First-principles data

Within r2SCAN+U, CoPdPt₂O₆ (space group #65) is found to have a formation energy from the elements of -0.89 eV atom⁻¹.
Rb₂Cu₂HgCl₆ (space group #12) was studied in r2SCAN+rVV10 shifted to the HSE06 gap, where its calculated E_onset − Eg equals 0.25 eV, its threshold energy for direct absorption of 10 per micrometer equals 2.37 eV, its direct-transition absorption coefficient α(589 nm) equals 5.8 per μm and its limiting efficiency of a 0.5-micrometre-thick solar cell based on the direct absorption spectrum equals 22.8 %.
TaVRh₂ (space group #123) was studied in r2SCAN, where its V NQCC (absolute value) equals 2.66 MHz, its highest zero-field quadrupole resonance frequency of the V nuclei equals 0.569 MHz, its electric field gradient Vzz at Rh equals 1.52 ×10²¹ V/m² and its EFG asymmetry parameter η at the Rh site equals 0.04.
Within r2SCAN, EuRh₆Si₄ (space group #187) is found to have a net spin moment of 0.61 μB/atom.
Mn₃Ir (space group #123) was studied in r2SCAN, where its (ρλ)_max (worst transport axis) equals 20.5 ×10⁻¹⁶ Ω m² and its current spin polarisation P equals -28 %.
ordered TiGa₀.₅Al₂.₅ (space group #55) was studied in r2SCAN, where its imaginary part of the dielectric constant due to interband transitions at 3 eV equals 15 and its imaginary part of the dielectric constant due to interband transitions at 5 eV equals 16.
YbHfO₃ (space group #62) was studied in r2SCAN, where its convex hull distance ΔE_hull equals 0.0 meV/atom, its cohesive energy equals 7.00 eV atom⁻¹, its crystal density equals 10.45 g cm⁻³ and its energy of formation including the spin-orbit interaction equals -3.598 eV atom⁻¹.
Within r2SCAN+rVV10, zinc molybdenum oxide (ZnMoO₄) (space group #15) is found to have a C46 of -3.8 GPa.